PBEsol run on YZrP₂ (R3̄m) finished: C13 = 85.50 GPa, C33 = 185.3 GPa, C44 = 102.5 GPa, νH = 0.242, longitudinal sound velocity vl (polycrystalline) = 6.512 km s⁻¹, transverse sound velocity vt of the polycrystalline aggregate = 3.798 km s⁻¹
HISS run on SrCaOTe (P63mc) finished: calculated smallest direct gap = 2.554 eV, mh* (harmonic average over directions) = 0.656 m_0, GH = 19.29 GPa, Young's modulus (Voigt–Reuss–Hill average) = 50.40 GPa, C11 = 60.65 GPa, C12 = 31.92 GPa
PBEsol+DMFT run on NiAs-type NbS finished: largest persistent d-electron local moment in the paramagnet = 0.145 μB, largest instantaneous d-shell moment m_inst = 1.687 μB, quasiparticle mass renormalisation = 1.117
BEEF-vdW run on Hf3Se2 (I4/mmm) finished: mean density of states in a window of roughly ±0.2 eV centred on EF = 0.314 states/eV per atom
r²SCAN run on Cs2Rb2Au2HCl (P2/m) finished: formation energy = -0.75 eV/atom
PBEsol run on GdTi₂Mn₃ (P4/mmm) (remark: not the ground state) finished: bulk modulus K = 120 GPa
r²SCAN run on GaAl₂P₃ (P3m1), uniaxially strained by -1.6% along [0001] finished: calculated smallest direct gap = 2.361 eV
r²SCAN run on SrCu2S2 (I4/mmm) (remark: without LO-TO splitting) finished: highest optical phonon frequency at Γ = 305 cm^-1